Simulation summary

DFT (LDA) run on Cs2BaPb2Te4 in C2/m finished: computed band gap = 0.76 eV
PET-OMat-S (machine-learned potential) run on Pb4Zn3S7 in R3m (remark: doubtful: it relaxed to a cell whose proportions differ from the given one's by over 8%) finished: volume = 24.8 Å³ per atom
DFT-PBEsol run on InGeSb in R3m finished: volume = 25.5 Å³ per atom
hybrid DFT (HSE06) run on ordered In₀.₅Al₀.₅S in Pnma (remark: doubtful: it includes the strain energy of another functional's geometry) finished: energy relative to the I4/mcm structure = 115.4 meV/atom
v2-sregTM run on Fe₄Co₄PtNi in Amm2, P = 5 GPa finished: net magnetic moment = 1.80 μB per atom
DFT (r2SCAN) run on HfMnCoRh in F4̄3m, uniaxial strain ε = -0.5% along [001] finished: density of states within about 0.2 eV of the Fermi level = 0.315 states/eV per atom, mean Fermi velocity = 4.748 10⁵ m/s, spin polarisation near the Fermi level = 67.49 %, largest spin moment on one atom = 3.847 μB, energy relative to the unstrained cell = 0.129 meV/atom, uniaxial stress, positive in tension = -0.557 GPa
r²SCAN+rVV10 run on HfZr₂VTe₈ in C2/m finished: formation energy = -0.87 eV per atom
DFT (r2SCAN) run on ordered SrSe₀.₂₅Te₀.₇₅ in Cmmm, uniaxial strain ε = -2.4% along [100] finished: computed band gap = 2.10 eV
HSE12s run on Cd3HgS4 in Pmm2 finished: computed smallest direct gap = 1.707 eV
hybrid DFT (HSE06) run on KVCl₆ in F4̄3m, uniaxial strain ε = -1% along [111] (remark: doubtful) finished: mean electron effective mass = 2.23 electron masses
DFT (r2SCAN) run on ScNiCuAl in P3̄m1 finished: density = 5.440 g/cm³, mean distance to the nearest neighbour = 2.501 Å, lattice constant a = 4.126 Å, lattice constant c = 8.039 Å, mean distance from the Sc site to its 14 nearest neighbours = 2.891 Å
DFT-PBEsol run on Sr₂Bi₂S₇ in Imma finished: density of states within about 0.4 eV of the Fermi level = 0.252 states/eV per atom